PET-OMat-S (machine-learned potential) run on Fe2InSe2 (I4/mmm, No. 139) finished: formation energy = -0.2 eV/atom
optPBE-vdW run on C8H4N2S2 (P2_1/c, No. 14) (remark: doubtful: it includes the strain energy of another functional's geometry) finished: formation energy = 0.0 eV/atom